Simulation summary

| Compound | Symmetry | Case | Theory | Result |
|---|---|---|---|---|
| orthorhombic Y3Li4Ge4 (yttrium lithium germanide) | Immm | in the unit cell of Y3Cu4Ge4 | r2SCAN+rVV10 | density of electronic states g(E) within roughly 0.4 eV on either side of the Fermi level 0.213 states/eV per atom |
| tetragonal AlGaS2Te | P43 | - | PBEsol | conduction-band effective mass 0.44 m_0 |
| triclinic Pb4H6Cl10Si4 | P-1 | - | HSE06+D3 | computed energy band gap 3.2 eV |
| monoclinic Co2Pd2Ni3 intermetallic | Cm | applied [010]–[100] shear of +3% | PBEsol | density of electronic states g(E) within roughly 0.2 eV on either side of the Fermi level 1.135 states/eV per atom; spin polarization around the Fermi energy -75.68 %; highest spin magnetic moment among all atomic sites 1.889 μB; total energy per atom referenced to zero strain 4.533 meV/atom; shearing stress (τ) 4.078 GPa |